Simulation summary

formula; symmetry; theory; polycrystalline shear wave velocity [km/s]; Debye temperature derived from elastic moduli [K]
HfTi2Zn; No. 123; DFT-HSE06; 2.856; 361.9
Cu2ScInS3Te; P1; DFT-PBEsol; 2.029; 243.4
V6Mo3TiCr2; No. 71; PET-OMat-S (machine-learned potential); 2.067; 290.7
ordered CaMgSn0.25Ge0.75; No. 107; DFT-HSE06; 3.299; 371.5